Calculated properties

Formula	Symmetry	System	Theory	Remark	Result
rutile SnO2	P42/mnm	Na on Sn's site, with the pure elements as reservoirs	r²SCAN with HSE06 band edges	not checked against measurements	formation energy with the Fermi level at midgap 7.65 eV; equilibrium charge state for a mid-gap Fermi level -1 e
aqueous conversion of [MoO2(C4H5O6)(OH)(H2O)] (distorted octahedral, singlet, ligand bound by 1 alcohol OH and 1 carboxyl O, protonated at alcohol O, carboxyl O and coordinated alcohol O) to [MoO2(C4H5O6)(OH)] (octahedral, singlet, ligand bound by 1 alcohol O and 2 carboxyl O, protonated at alcohol O and carboxyl O ×2)	-	balanced by liquid water; ligand, in any protonation state: L-tartrate	r²SCAN-D4/SMD//B3LYP-D4 with no outer waters	not checked against measurements	standard Gibbs energy change at 25 °C 12.1 kJ/mol